First-principles data

intermetallic LiMg3Hf4Co6 [Pm] by HSE06 => E_f 0.24 eV/atom
MgRb2Po2 [Ibam] by r2SCAN => E_f -1.08 eV/atom
strontium manganese antimonide SrMnSb2 [P4/nmm], +1.5% biaxial strain in (001), no Poisson relaxation by r2SCAN => magnetic moment per atom 0.00 μ_B/atom
intermetallic Co2IrNi3Ga2 [P-4m2], +1.5% biaxial strain in (001), no Poisson relaxation by CHGNet 0.3.0 (machine-learned potential) (remark: doubtful: it relaxed to a cell whose proportions differ from the given one's by over 8%) => strain energy per atom 6.247 meV/atom, average in-plane normal stress (+ tensile, − compressive) 5.584 GPa
Cs2CrBr6 [Fm-3m], +3% uniaxial strain along [110], other dimensions held by MS-B86bl => magnetic moment per atom 0.26 μ_B/atom
rubidium lithium mercury telluride RbLiHgTe2 [I-4m2] by LDA (remark: doubtful) => static k value 14.5
intermetallic Pt3Ni3Mg2 [Pmmm] by PBEsol => E_f -0.35 eV/atom
intermetallic Zr3V3Ir2 [Pmm2] by MS-PBEl => DOS near E_F (about ±0.2 eV) 0.944 states/eV per atom